Cl atom transfer from adsorbed SiH2Cl to the Si-terminated Mo5Si3(110) surface, leaving SiH2* by optB88-vdW//rev-vdW-DF2 (remark: not checked against measurements) → ΔEr (each adsorbed species calculated separately) -0.15 eV
reaction dmpd* + O* → CH3C(CH)CHC(CH2)CH3* + OH* on Ru(0001), dmpd: 2,4-dimethylpentadienyl by r2SCAN+rVV10//rev-vdW-DF2 (remark: not checked against measurements) → ΔEr (each adsorbed species calculated separately) 0.35 eV
dissociation of adsorbed N2H4 into adsorbed NH2NH and H on F-precovered Ir(111) (13.6 F atoms per nm²), lateral cell area: 1.03 nm² by rev-vdW-DF2 (remark: not checked against measurements) → ΔEr (each adsorbed species calculated separately) 1.22 eV
H-precovered Si(001)-(2×1), reaction site excepted, with one Ge atom as the nearest non-bonded top-layer neighbour of like type, reaction Cl* + H* → HCl(g) (recombinative desorption) at neighbouring atoms of two dimers in one row (Si-Cl and Si-H), lateral cell area of 2.36 nm² by HSE06-D3(BJ)//r2SCAN+rVV10 with a CCSD(T) cluster correction (remark: not checked against measurements) → ΔE(ads. products), pre-desorption reaction energy 3.19 eV
amorphous MoO3, OH coverage 4.1 nm⁻² (native MoOx model), reaction MoF6 → MoF5* + F* (with one of the surface's OH pulled off it and onto the Mo, so that the unit has no bond to the surface), slab cell with a surface area of 1.46 nm² by ωB97M-V//r2SCAN+rVV10 (remark: not checked against measurements; a product has no bond to the surface, and might desorb; one patch of a glass that a learned potential made) → ΔEr for forming the adsorbed products from the non-interacting reactants -0.68 eV
reaction Ru(cyclo[C(CHCH3)CHCHCHCH])(EtCp)* → Ru(EtCp)* + cyclo[C(CHCH3)CHCHCHCH]* on Ru/Si-terminated CsCl-type RuSi(110) by rev-vdW-DF2 (remark: this method puts whole depositions too far uphill) → ΔEr (each adsorbed species calculated separately) -0.86 eV
amorphous organosilicate dielectric (SiCOH) containing one -CH3 group per silicon atom (simulated as Si22C22O33H66), reaction Si-CH3 + H2O → Si-OH + CH4 of one molecule with one Si-CH3 bond, min. found across such bonds by r2SCAN+rVV10 (remark: this method missed its lab check on reaction energies; the glass is a bond-switching model) → E(reacted glass) + E(gas-phase by-product) − E(pristine glass) − E(gas-phase reactant) -1.42 eV
hydroxylated rutile SnO2(110), with 4.7 terminal OH and 4.7 bridging OH per nm², reaction O-Sn(NMe2)3* → O-SnH(NMe2)2* + MeN=CH2 (β-hydride elimination; following O-H* + Sn(NMe2)4 → O-Sn(NMe2)3* + HNMe2; the grafted Sn is bonded to one O and one OH of the surface), 1.29 nm² cell by rev-vdW-DF2//r2SCAN+rVV10 (remark: not checked against measurements; other bonds change too; sensitive to the slab's thickness) → net reaction energy to the desorbed, separated products 1.12 eV, ΔE(ads. products), pre-desorption reaction energy 0.60 eV, E_des of the gaseous product 0.52 eV
SiHI2* dissociation to SiI2* + H* over Si-terminated TiSi(210) (lattice constants b < c < a) by RPBE//rev-vdW-DF2 (remark: not checked against measurements; a bond is so stretched that an adsorbate may be little more than its pieces) → ΔEr (each adsorbed species calculated separately) 0.21 eV
reaction Rh(hfac)(CO)2* + O* → Rh(CF3C(O)CC(CF3)O)(CO)2* + OH* on Rh(111), hfac: hexafluoroacetylacetonate by optB88-vdW//rev-vdW-DF2 (remark: this method puts whole depositions too far uphill) → ΔEr (each adsorbed species calculated separately) 0.66 eV
decomposition of surface-bound SiHOH to surface-bound OH and SiH on silicon-terminated tetragonal MoSi2(112) by r2SCAN+rVV10//rev-vdW-DF2 (remark: not checked against measurements; the surface itself rearranges) → ΔEr (each adsorbed species calculated separately) -0.38 eV
conversion of surface-bound cyclo[CH(SiCl3)CHCHCHCH] to surface-bound cyclo[CH(SiCl2)CHCHCHCH] and one chlorine adatom on the scandium/silicon-terminated (010) face of ScSi (cell edges c < a < b) by rev-vdW-DF2 (remark: not checked against measurements; the program warned about an electronic state) → ΔEr (each adsorbed species calculated separately) -2.35 eV
amorphous SiO2 with 4.1 OH per nm², reaction [C2H3O2]* + HfCp(NMe2)3 → NMe2* + [C2H3O2]Hf(C5H5)(NMe2)2 (HfCp(NMe2)3 = (cyclopentadienyl)tris(dimethylamido)hafnium) at a full inhibitor layer of acetic acid (bound by AcOH + OH* → C2H3O2* + H2O; 3.4 per nm²), less one molecule per cell,, 1.45 nm² cell by ωB97M-V//r2SCAN+rVV10 (remark: not checked against measurements; one patch of a glass that a learned potential made; the separated products may be too high; the slab has a lower form) → reaction energy including product desorption, relative to the separated reactants -0.43 eV
surface reaction CH4_ads → CH3_ads + H_ads on single-crystal W(110) by rev-vdW-DF2 (remark: not checked against measurements) → ΔEr (each adsorbed species calculated separately) -0.86 eV
amorphous HfO2 surface with an OH density of 6.7 nm⁻², reaction O-H* + HfCp(NMe2)3 → O-Hf(C5H5)(NMe2)2* + HNMe2 (HfCp(NMe2)3 = (cyclopentadienyl)tris(dimethylamido)hafnium) at a full inhibitor layer of butylphosphonic acid (bound by BuPO3H2 + OH* → PC4H10O3* + H2O; 3.3 per nm²), less one molecule per cell,, slab cell with a surface area of 1.19 nm² by optB88-vdW//r2SCAN+rVV10 (remark: not checked against measurements; one patch of a glass that a learned potential made) → ΔEr for forming the adsorbed products from the non-interacting reactants -1.51 eV, reaction energy including product desorption, relative to the separated reactants -1.30 eV
CH2CHCH2* dissociation to CH2CHCH* + H* on the CoSi(100) surface exposing both Co and Si by optB88-vdW//rev-vdW-DF2 (remark: not checked against measurements) → ΔEr (each adsorbed species calculated separately) 0.54 eV
the reaction SiHI2* → SiI2* + H* on Ni-terminated δ-Ni2Si(100) (axes b < a < c) by r2SCAN+rVV10//rev-vdW-DF2 (remark: not checked against measurements; a bond is so stretched that an adsorbate may be little more than its pieces) → ΔEr (each adsorbed species calculated separately) 0.22 eV
the reaction C2H5* → C2H4* + H* on Al-terminated θ-CuAl2(001) precovered with 10.9 O per nm², 1.46 nm² cell by RPBE//rev-vdW-DF2 (remark: not checked against measurements; the surface itself rearranges; an adsorbed state may be short-lived; the layer rearranges into a higher form than its reference, and a lower one may exist; the layer has a lower arrangement that the search missed; may include a further rebuilding of the surface) → ΔEr (each adsorbed species calculated separately) 1.44 eV
*IrF6 + *AlCl3 → *IrF5 + *AlCl3F on the mixed Al/Ir-terminated IrAl(110) surface by rev-vdW-DF2 (remark: this method puts whole depositions too far uphill; the surface itself rearranges) → ΔEr (each adsorbed species calculated separately) -2.39 eV
F atom transfer from adsorbed AlH(CH3)F to the Al-terminated Al3Ta(110) surface, leaving AlH(CH3)* by optB88-vdW//rev-vdW-DF2 (remark: this method puts whole depositions too far uphill) → ΔEr (each adsorbed species calculated separately) 0.68 eV
reaction Mo((CH3)3CN)2Cl* + AlH3Cl* → MoH((CH3)3CN)2Cl* + AlH2Cl* on Mo(110) by optB88-vdW//rev-vdW-DF2 (remark: this method puts whole depositions too far uphill; a bond is so stretched that an adsorbate may be little more than its pieces; a ligand is bound by another atom than usual) → ΔEr (each adsorbed species calculated separately) -0.86 eV
NiHCl + H → NiCl + H2 reaction with all species adsorbed on Al/Ni-terminated NiAl(110) by r2SCAN+rVV10//rev-vdW-DF2 (remark: this method puts whole depositions too far uphill) → ΔEr (each adsorbed species calculated separately) 0.99 eV
step RuCl2(CO)3* + Al* → RuCl(CO)3* + AlCl* on RuAl(100) with Al termination by rev-vdW-DF2 (remark: this method puts whole depositions too far uphill) → ΔEr (each adsorbed species calculated separately) -0.67 eV
H dissociation step SiHN(C(CH3)(NCH(CH3)2))(CH(CH3)2)(ad) → SiN(C(CH3)(NCH(CH3)2))(CH(CH3)2)(ad) + H(ad) on the Co/Si-terminated CoSi2(110) slab by RPBE//rev-vdW-DF2 (remark: not checked against measurements) → ΔEr (each adsorbed species calculated separately) -1.01 eV
Si(100)-(2×1), with one H on each dimer atom, reaction HfCp2Cl2 → Hf(C5H5)2Cl* + Cl* (opening one of the surface's Si-Si bonds; HfCp2Cl2 = dichlorobis(cyclopentadienyl)hafnium), 1.18 nm² cell by optB88-vdW//r2SCAN+rVV10 (remark: not checked against measurements) → ΔEr for forming the adsorbed products from the non-interacting reactants -0.06 eV
the reaction SiClI2* → SiClI* + I* on Si-terminated NbSi2(10-12) by RPBE//rev-vdW-DF2 (remark: not checked against measurements) → ΔEr (each adsorbed species calculated separately) -0.45 eV
dissociation of Al(acac)* into Al* and acac* on Ni(111), acac: acetylacetonate by RPBE//rev-vdW-DF2 (remark: this method puts whole depositions too far uphill) → ΔEr (each adsorbed species calculated separately) 2.59 eV
CH2C* → CHC* + H* on C49 TiSi2(021) (Si-terminated, a < c < b setting) by optB88-vdW//rev-vdW-DF2 (remark: not checked against measurements) → ΔEr (each adsorbed species calculated separately) 0.04 eV
reaction HCl* → Cl* + H* on Mo/N-terminated β-Mo2N(001) by rev-vdW-DF2 (remark: not checked against measurements) → ΔEr (each adsorbed species calculated separately) -2.00 eV
hydrogenated amorphous silicon carbonitride (SiCN:H) with 21% H (modelled as Si46N32C26H28), reaction Si-N + HF → Si-F + H-N of one molecule with one Si-N bond, at one 1.73 Å bond picked as typical, with the attacked Si bonded to 2 N and 2 C, and the leaving N to 3 Si at angles of 121° and 122° to the bond by PBE0-D3(BJ) on r2SCAN+rVV10 geometries (remark: the same calculation in r2SCAN+rVV10 missed its lab check on reaction energies; the glass is a bond-switching model; this glass's gap and easiest reactions may be those of defects; the attacked bond doesn't fully break) → net reaction energy E_rxn (reference: molecule in vacuum and empty glass matrix, negative values favorable) 0.86 eV
amorphous SiBCN with 8 at.% H (Si28B24N54C8H10 model), reaction B-N + H2 → B-H + H-N of one molecule with one B-N bond, at one 1.46 Å bond selected for its low-energy transition state, attacked B coordinated to 1 N and 2 C, leaving N to 1 B and 2 Si at 98° and 130° to that bond by r2SCAN+rVV10 (remark: this method missed its lab check on reaction energies; the glass is a bond-switching model; this glass's gap and easiest reactions may be those of defects; the attacked bond doesn't fully break) → net reaction energy E_rxn (reference: molecule in vacuum and empty glass matrix, negative values favorable) -0.66 eV
reaction SiH2I2* → SiH2I* + I* on Si-terminated PtSi(011) (axes b < a < c) precovered with 6.3 Cl per nm², lateral cell area: 1.58 nm² by rev-vdW-DF2 (remark: not checked against measurements; the surface itself rearranges) → ΔEr (each adsorbed species calculated separately) 0.28 eV